Simulation summary

At the r2SCAN level, Al2O3 in R-3c (corundum-type structure, in compression along [10-10], other stresses relaxed) shows a d(Al–O) of the most stretched bond at compressive strain ε$_{c}$ = 0% of 1.855 angstrom, a d(Al–O) of the most stretched bond at compressive strain ε$_{c}$ = 0.8% of 1.858 angstrom, a d(Al–O) of the most stretched bond at compressive strain ε$_{c}$ = 2% of 1.862 angstrom, a d(Al–O) of the most stretched bond at compressive strain ε$_{c}$ = 4% of 1.868 angstrom, a d(Al–O) of the most stretched bond at compressive strain ε$_{c}$ = 6% of 1.873 angstrom and a d(Al–O) of the most stretched bond at compressive strain ε$_{c}$ = 8% of 1.879 angstrom.